Computed values

* Pb7S2Se3Te2 [R3m]: HSE06 calculated lowest direct bandgap 1.619 eV, hole conductivity effective mass (directional harmonic mean) 0.911 m0